Calculated properties

## clean W(110) surface, C atom (in C2H5Al; bonded to 2 H, C and Al) of reacted AlEt3 (split into C2H5Al (on W) and 2 × C2H5 (on W)), surface concentration Γ = 0.88 nm⁻²
RPBE ΔSCF on r2SCAN+rVV10 geometries results
remark: its lab check passed, but had no case like this; other products may be lower; a charge-transfer final state, so the main line may lie higher
binding energy of the C 1s photoemission line (zero at the Fermi level, calibrated using one measured line): 283.75 eV

## gaseous Nb(OH)3, name: trihydroxoniobium
B2GP-PLYP-D3(BJ)//ωB97X-D3(BJ) results
remark: not checked against measurements; spin-contaminated
negative-ion vertical detachment energy: 0.60 eV

## SiOCH, modeled as methylated amorphous SiO$_2$ with 2.8 Si-CH$_3$ and 1.4 OH per nm², reaction O-H* + Hf(MeCp)2Me2 → O-Hf(MeCp)2Me* + CH4 (Hf(MeCp)2Me2 = dimethylbis(methylcyclopentadienyl)hafnium), 1.45 nm² supercell, gas pressure 10 Pa
transition-state theory on ωB97M-V//r2SCAN+rVV10 results
remark: r2SCAN+rVV10 missed its lab check on sticking probabilities; one patch of a glass that a learned potential made; the slab may have a lower form
log10(net TOF / s⁻¹) at 150 °C, without competing reactions: 1.9
log10(net TOF / s⁻¹) at 250 °C, without competing reactions: 1.0
log10(net TOF / s⁻¹) at 350 °C, without competing reactions: 0.4
log10(net TOF / s⁻¹) at 450 °C, without competing reactions: 0.0

## free-standing (110) slab of polar orthorhombic (Pca21) Hf$_{0.5}$Zr$_{0.5}$O$_2$ with 8 cation layers, polarization along the c axis, alternating Hf/Zr layers, bare surfaces
r2SCAN+rVV10 results
remark: not checked against measurements
effective co-ordination number of cation layer 1, counting inwards from each face and averaging the two: 5.3
effective co-ordination number of cation layer 2, counting inwards from each face and averaging the two: 6.6
effective co-ordination number of cation layer 3, counting inwards from each face and averaging the two: 6.9
effective co-ordination number of cation layer 4, counting inwards from each face and averaging the two: 6.8

## gaseous LaO(OH), name: hydroxooxolanthanum
binary-encounter-Bethe (BEB) theory on Hartree-Fock orbitals with an ωB97M-V threshold results
remark: not checked against measurements; Hartree-Fock's electronic state may differ from DFT's
total EI cross section (10 eV): 0.226 Å²
total EI cross section (12 eV): 0.936 Å²
total EI cross section (15 eV): 2.26 Å²
total EI cross section (20 eV): 4.12 Å²
total EI cross section (30 eV): 6.50 Å²
total EI cross section (50 eV): 8.78 Å²

## CrB-type HfAl
RPBE + Boltzmann transport results
remark: the same calculation in r2SCAN missed its lab check
a-axis phonon-limited resistivity at 373 K: 21.5 μΩ cm
phonon-limited electrical resistivity along b at 373 K: 61.2 μΩ cm
c-axis phonon-limited resistivity at 373 K: 50.6 μΩ cm
direction-averaged phonon-limited resistivity at 373 K: 36.3 μΩ cm

## La/Ta co-substituted ZrO$_2$ (monoclinic, P21/c) with cation fractions of 6.25% and 6.25%, respectively, coherent with the (001) plane of the polar phase at 0% biaxial strain, in its own most stable orientation, one SQS supercell (Zr$_{28}$La$_2$Ta$_2$O$_{64}$)
GGA-PBEsol results
remark: not checked against measurements
direction-averaged clamped-strain static permittivity: 22.0
clamped out-of-plane static dielectric constant with the long axis normal to the film and the 2-fold axis in-plane: 17.9
ε$_∞$ (mean): 5.36
smallest principal component of the clamped static dielectric tensor: 17.7
intermediate principal low-frequency dielectric constant at constant strain, ionic plus electronic: 23.7
largest eigenvalue of the static dielectric tensor at fixed strain: 24.8

## an isolated pair of neutral La and Lu atoms, lowest electronic state found, head-on collision, by centre-of-mass energy
scalar-relativistic PBE0 results
remark: not checked against measurements
r$_{min}$ at 1000 eV: 0.745 Å
r$_{min}$ at 3000 eV: 0.552 Å